low-density a-InGaZnO$_{4}$ model with ρ = 5.24 g·cm⁻³, In atom (bonded to 6 O; 3.91 Å from the defect) at interstitial H (charge -1; as H on metal; nearest metals In at 1.8 Å, Zn at 2.0 Å, Zn at 2.4 Å, Zn at 2.5 Å and In at 3.2 Å) by LAK on r²SCAN geometries (remark: such values missed their lab check, which had only other elements; a learned potential made the glass; usually not the lowest form at this charge) → ¹¹⁵In nuclear quadrupole coupling constant (C_Q) -205 MHz